{"formula": "CdHgZn2S4", "sg": "Cm", "case": "(010) surface, 5.9 Å film", "xc": "PBEsol", "ionization potential [eV]": 6.05}
{"formula": "Hf3S5Se", "sg": "R3", "case": "two-dimensional (2D) nanosheet, thickness 1 layer", "xc": "LDA", "ionization potential [eV]": 6.36}
{"formula": "TaVO5", "sg": "Pmn21", "case": "(100) surface, 5.6 Å film", "xc": "PBE", "ionization potential [eV]": 6.37}
{"formula": "Al2GaAs3(100) slab", "sg": "I-4m2", "case": "t_film = 4.0 Å", "xc": "PBEsol", "ionization potential [eV]": 5.54}
{"formula": "HgMg4Te5(100) slab", "sg": "I-4", "case": "t_film = 15.3 Å", "xc": "RPBE", "ionization potential [eV]": 5.38}
{"formula": "Cd5S4Se(11-20) slab", "sg": "R3m", "case": "t_film = 6.2 Å", "xc": "PBEsol", "ionization potential [eV]": 5.82}
{"formula": "1T-Sc2CCl2", "sg": "P-3m1", "case": "sheet, 3 layers", "xc": "LDA", "ionization potential [eV]": 6.13}
{"formula": "LaSi2TaO8", "sg": "I-4m2", "case": "(100) surface, 6.9 Å film", "xc": "PW91", "ionization potential [eV]": 7.19}
{"formula": "antifluorite Na2S", "sg": "Fm-3m", "case": "(110) surface, 9.3 Å film", "xc": "PBE", "ionization potential [eV]": 4.56}
{"formula": "chlorargyrite (AgCl)", "case": "(001) face, t_film = 5.5 Å", "experiment": "AgCl (Fm-3m): ionisation energy 6 eV (photoemission threshold)", "xc": "PBE0@PBE", "ionization potential [eV]": 7.34}
{"formula": "InSb", "case": "(110)-oriented film, thickness ≈ 9 Å", "xc": "r2SCAN", "ionization potential [eV]": 4.82}
{"formula": "BaNCSCl(010) slab", "sg": "P2_1/m", "case": "t_film = 6.9 Å", "xc": "PBEsol", "ionization potential [eV]": 5.42}